Compound  Symmetry  System  Theory  Remark  Result  expt.
Mg2Ti3SnO10  Cm  -  LDA  -  mixing energy relative to MgTi2O5 and MgSn2O5 in the Cmcm structure 22.34 meV atom⁻¹  -
(100) alpha-Pt2Si surface  -  slab thickness = 3.9 Å  SevenNet-l3i5 (machine-learned potential)  doubtful  surface energy σ 1.25 J m⁻²  -
ordered Cd0.5Zn0.5Mo0.5W0.5O4  P2  -  PBE  doubtful  hole effective mass (harmonic mean over directions) 1.103 m_0  -
SbI3Cl7F  P1  -  PBE+D3(BJ)  -  hole effective mass (harmonic mean over directions) 3.227 m_0; mixing energy relative to SbI3Cl8 and SbI3F8 in the P-1 structure -8.597 meV atom⁻¹  -
α-quartz SiO2  P3221  -  TPSS  doubtful: it includes the strain energy of another functional's geometry  ΔH_f -2.88 eV per atom  formation enthalpy -910.94 kJ/mol (alpha quartz)
MnZnSe2  R3m  -  PBE  -  unit cell dimension a 4.114 Å; length of lattice vector c 40.48 Å  -
(010) CoB surface  Cmcm  slab thickness = 14.3 Å  SevenNet-l3i5 (machine-learned potential)  -  surface energy σ 2.30 J m⁻²  -
(100) ThCu2Si2 surface  I4/mmm  slab thickness = 8.2 Å  LDA  doubtful: it includes the strain energy of another functional's geometry  surface energy σ 1.92 J m⁻²  -